Calculated properties

Formula & Symmetry & Method & Single-crystal elastic constant C11 [GPa] & Single-crystal elastic constant C12 [GPa] & Single-crystal elastic constant C13 [GPa] & Single-crystal elastic constant C33 [GPa] & Single-crystal elastic constant C44 [GPa] & Single-crystal elastic constant C66 [GPa] \\
\hline
P4 Pd1 Si3 & I$\bar{4}$2m & DFT-r2SCAN & 162 & 81.7 & 84.2 & 170 & 72.6 & 71.4 \\